OH-terminated amorphous SiO2 (4.1 OH nm⁻²), reaction [C4H10O3P]* + Ru(dmbd)(CO)3 → [C4H10O3P]Ru(dmbd)(CO)2* + CO (Ru(dmbd)(CO)3 = tricarbonyl(2,3-dimethylbutadiene)ruthenium) at a full inhibitor layer of butylphosphonic acid (bound by BuPO3H2 + OH* → PC4H10O3* + H2O; 3.4 per nm²), less one molecule per cell,, 1.45 nm² slab cell, gas phase at 10 Pa by transition-state theory on optB88-vdW//r²SCAN+rVV10 (remark: not checked against measurements; a higher saddle may lie on the way; an unconfirmed saddle; one patch of a glass that a learned potential made; the reference layer relaxed to a lower form; the slab has a lower form; with estimated vibrations) => log10 of net reaction events per site per second at 150 °C, disregarding competing reactions -9.6, log10 of net reaction events per site per second at 250 °C, disregarding competing reactions -8.0, log10 of net reaction events per site per second at 350 °C, disregarding competing reactions -6.8
Mo(CH3C(O)CC(CH3)O) adsorbed on Mo(110) by rev-vdW-DF2 => total net Bader charge summed over the adsorbate atoms -1.25 e, Δφ on adsorption at 1.12 nm² per adsorbate -0.66 eV, largest harmonic frequency of the adsorbed species 3052 cm⁻¹
annealed hcp Ru(10-10) surface with 16.3 randomly deposited O atoms per nm², mean of 2 samples, cut with its top layer 0.78 Å above the next, 92 Å² surface cell by r²SCAN + Boltzmann transport (remark: this method missed its lab check) => 1 - p (0 for a specular surface) 0.775, Δρ·d per surface, thick-film limit, averaged over current directions 5.24 μΩ cm nm, (ρ − ρ_bulk)·d per surface of a thick film, current parallel to [1-210] 7.06 μΩ cm nm, (ρ − ρ_bulk)·d per surface of a thick film, current parallel to [0001] 3.44 μΩ cm nm
Al0.67Sc0.33N in the flat-layer P6_3/mmc-type hexagonal structure (planarity imposed), 16.7% of cation sites occupied by In, zero stress, one Al24Sc16In8N48 special quasirandom structure (SQS) by HSE06 on r²SCAN+rVV10 geometries (remark: not checked against measurements) => energy relative to the wurtzite phase 126.3 meV per formula unit